| Crystal | Symmetry | Case | Method | Remark | Result |
|---|---|---|---|---|---|
| FePd2Ni | P2/m | at 8 GPa | MN15-L | - | electronic DOS in a window of about ±0.2 eV centered on the Fermi energy 0.752 states/eV per atom; average vF 3.785 10⁵ m/s; spin polarisation in the vicinity of the Fermi level -68.00 %; highest spin moment of any atom 3.398 μ_B |
| NiAs-type VS | - | at 10 GPa | vdW-DF3-opt1 | - | electronic DOS in a window of about ±0.2 eV centered on the Fermi energy 0.675 states/eV per atom; average vF 3.944 10⁵ m/s |
| YCoGa5 | P4/mmm | +2.25% biaxial strain in the (001) plane, other dimensions held | vdW-DF-cx | - | electronic DOS in a window of about ±0.2 eV centered on the Fermi energy 0.301 states/eV per atom |
| TaTi2SiC4 | P3m1 | - | HSE06 | - | electronic DOS in a window of about ±0.2 eV centered on the Fermi energy 0.245 states/eV per atom |
| NiAs-type NbS | - | +1.5% uniaxial strain along [1-100] | HSE06 | - | electronic DOS in a window of about ±0.2 eV centered on the Fermi energy 0.533 states/eV per atom; average vF 6.642 10⁵ m/s; ΔE vs. the undeformed cell 1.824 meV per atom; uniaxial normal stress (compression negative) 2.864 GPa |
| CrCo4Rh2Pd | P-4m2 | - | GGA-PBEsol | doubtful | electronic DOS in a window of about ±0.2 eV centered on the Fermi energy 1.320 states/eV per atom; spin polarisation in the vicinity of the Fermi level -40.88 %; highest spin moment of any atom 1.625 μ_B |
| MnFe3PtNi3 | Cm | +1.2% shear strain between [010] and [001] | r²SCAN | not the ground state | electronic DOS in a window of about ±0.2 eV centered on the Fermi energy 0.875 states/eV per atom; spin polarisation in the vicinity of the Fermi level -66.22 %; highest spin moment of any atom 3.708 μ_B |
| NbW5Mo | Fmm2 | +0.75% biaxial strain in the (001) plane | r²SCAN | - | electronic DOS in a window of about ±0.2 eV centered on the Fermi energy 0.393 states/eV per atom; ΔE vs. the undeformed cell 2.736 meV per atom; half-trace of the in-plane stress tensor (compression negative) 3.604 GPa |